orthorhombic TiPbO4 (Cmmm, No. 65) (-1.2% biaxial strain in the (001) plane) was studied in GGA-PBEsol, where its directionally averaged hole effective mass (harmonic mean) equals 1.714 m_0.
tetragonal magnesium tin nitride (I-42d, No. 122) was studied in GGA-PBE, where its directionally averaged hole effective mass (harmonic mean) equals 0.344 m_0, its G_VRH equals 59.73 GPa, its E_Hill equals 153.8 GPa, its elastic stiffness c11 equals 160.4 GPa and its elastic stiffness c12 equals 95.10 GPa.
Within GGA-PBE, triclinic Zn2CdSnO4 (P1, No. 1) is found to have a directionally averaged hole effective mass (harmonic mean) of 1.490 m_0.
Within r²SCAN+D3(BJ), rhombohedral BAlAsSb (R3m, No. 160) is found to have a directionally averaged hole effective mass (harmonic mean) of 0.222 m_0.
orthorhombic indium(III) oxide (Pbcn, No. 60) was studied in GGA-PBE (remark: doubtful), where its directionally averaged hole effective mass (harmonic mean) equals 2.232 m_0.
Within GGA-PBEsol, orthorhombic TaLi3Se2Te2 (Cmm2, No. 35) is found to have a directionally averaged hole effective mass (harmonic mean) of 1.097 m_0, a G_VRH of 4.54 GPa, an E_Hill of 11.70 GPa, a Poisson's ratio (Voigt–Reuss–Hill average) of 0.289 and a polycrystalline P-wave velocity of 1.960 km/s.
rhombohedral ScGa5N6 (R3, No. 146) was studied in GGA-PBE, where its directionally averaged hole effective mass (harmonic mean) equals 0.550 m_0.
rhombohedral Na3SbSeS3 (R3m, No. 160) was studied in mBJ, where its directionally averaged hole effective mass (harmonic mean) equals 1.199 m_0.
orthorhombic SnTiPb2O6 (Pmm2, No. 25) (+1.5% biaxial strain in the (001) plane, other dimensions held) was studied in GGA-PBEsol, where its directionally averaged hole effective mass (harmonic mean) equals 0.620 m_0, its E_strained − E_unstrained equals 5.502 meV per atom and its average in-plane stress (tensile positive) equals 4.730 GPa.
Within GGA-PBE, GeSiO4 (I-4m2) is found to have a directionally averaged hole effective mass (harmonic mean) of 2.630 m_0.
Within r²SCAN, triclinic Pt2AlAuF12 (P-1, No. 2) is found to have a directionally averaged hole effective mass (harmonic mean) of 3.678 m_0.
orthorhombic AuNaClI (Pmm2, No. 25) was studied in PBE+D3(BJ), where its directionally averaged hole effective mass (harmonic mean) equals 1.122 m_0.
Within TPSS, tetragonal SnTi2PbO6 (P4/mmm, No. 123) (at 3 GPa) is found to have a directionally averaged hole effective mass (harmonic mean) of 0.385 m_0.
hexagonal Pt2SrCaO6 (P-6m2, No. 187) was studied in r²SCAN, where its directionally averaged hole effective mass (harmonic mean) equals 1.723 m_0.
rhombohedral Bi3SbS3Te3 (R3m, No. 160) (+2% uniaxial strain along [1-100], other dimensions held) was studied in LDA (remark: doubtful), where its directionally averaged hole effective mass (harmonic mean) equals 0.193 m_0.
Within GGA-PBE, monoclinic In2Mg2O5 (C2/m, No. 12) (remark: doubtful) is found to have a directionally averaged hole effective mass (harmonic mean) of 1.595 m_0.
monoclinic CaCdMg2S4 (Cm, No. 8) was studied in GGA-PBEsol, where its directionally averaged hole effective mass (harmonic mean) equals 1.611 m_0.
Within PBE+D3(BJ), orthorhombic ReMo2TaS8 (Pmm2, No. 25) (-1% biaxial strain in the (010) plane) is found to have a directionally averaged hole effective mass (harmonic mean) of 0.769 m_0, an E_strained − E_unstrained of 3.360 meV per atom and an average in-plane stress (tensile positive) of -2.932 GPa.
SnGe2SiO8 (Immm) was studied in PBE+D3, where its directionally averaged hole effective mass (harmonic mean) equals 1.349 m_0.
8H-zinc sulphide was studied in r²SCAN, where its directionally averaged hole effective mass (harmonic mean) equals 0.439 m_0. In the lab, ZnS (phase not stated) shows a hole mass of 0.58 m_e (300 K, zincblende and wurtzite not distinguished).
Within rSCAN, CaBrCl (P2/m) (+2.4% biaxial strain in the (001) plane, other dimensions held) is found to have a directionally averaged hole effective mass (harmonic mean) of 2.179 m_0.
orthorhombic Rb2Se3 (Cmc2_1, No. 36) (-1.5% uniaxial strain along [010]) was studied in GGA-PBEsol, where its directionally averaged hole effective mass (harmonic mean) equals 1.321 m_0, its E_strained − E_unstrained equals 0.523 meV per atom and its uniaxial tensile stress (negative in compression) equals -0.330 GPa.
Within GGA-PBEsol, cubic ordered Al0.75In0.25P (P-43m, No. 215) is found to have a directionally averaged hole effective mass (harmonic mean) of 0.352 m_0.
rhombohedral Al7Te10 (R32, No. 155) was studied in PBE+D3(BJ), where its directionally averaged hole effective mass (harmonic mean) equals 2.581 m_0.